When an In atom (bonded to 5 O; 3.06 Å from the defect) at an O vacancy (charge 0; the missing O was bonded to 1 In, 1 Ga and 1 Zn; nearest metals Zn at 1.7 Å, In at 1.7 Å, Ga at 2.8 Å, In at 3.1 Å and Ga at 3.3 Å) in low-density amorphous InGaZnO₄ (5.24 g/cm³) is calculated with r²SCAN (remark: such values missed their lab check, which had only other elements; a learned potential made the glass), the quadrupole coupling C_Q of ¹¹⁵In is 219 MHz and the field-gradient asymmetry η is 0.53. We ran HSE06 on r2SCAN geometries on an In atom (bonded to 5 O; to 6 O without the defect; 3.68 Å from the defect) at interstitial H (charge -1; as a hydroxyl; nearest metals Zn at 2.3 Å, Zn at 2.5 Å, In at 2.6 Å, In at 2.6 Å and In at 2.9 Å) in amorphous In-Ga-Zn oxide (In:Ga:Zn = 3:1:2) (remark: such values missed their lab check, which had only other elements; a learned potential made the glass; it may ionize in a larger cell; metals trap two of the electrons, and in HSE06 such forms are almost never as stable as charge +1) and found that its quadrupole coupling C_Q of ¹¹⁵In is 203 MHz. We ran HSE06 on r2SCAN geometries on an In atom (bonded to 5 O at 2.10 to 2.15 Å) in a-In-Zn-O (cation ratio In:Zn = 5:1) (defect-free, quenched sample 1) (remark: such values missed their lab check, which had only other elements; a learned potential made the glass) and found that its quadrupole coupling C_Q of ¹¹⁵In is 178 MHz. When an In atom (bonded to 5 O; 3.72 Å from the defect) at an O vacancy holding one H (charge +1; as H on metal; the missing O was bonded to 1 In, 1 Ga and 2 Zn; nearest metals Ga at 1.8 Å, Zn at 2.0 Å, In at 2.1 Å, Zn at 2.7 Å and Zn at 3.0 Å) in amorphous In-Ga-Zn oxide (In:Ga:Zn = 5:1:6) is calculated with LAK on r2SCAN geometries (remark: such values missed their lab check, which had only other elements; a learned potential made the glass), the quadrupole coupling C_Q of ¹¹⁵In is 274 MHz.